Cu on Ga's site with added H near the interface of amorphous SiO2 on amorphous InGaZnO4, 2.8 Å into the amorphous InGaZnO4 from interface 1
functional: r²SCAN
remark: one site in one model; includes a wider rearrangement of the stack; not checked against measurements
binding energy (positive if bound) relative to interstitial H 6.0 Å into the amorphous InGaZnO₄, Fermi level at mid-gap of amorphous InGaZnO₄: 0.30 eV
H binding energy relative to interstitial H 6.0 Å into a-InGaZnO₄, positive if bound, EF at the CBM of a-InGaZnO₄: 0.30 eV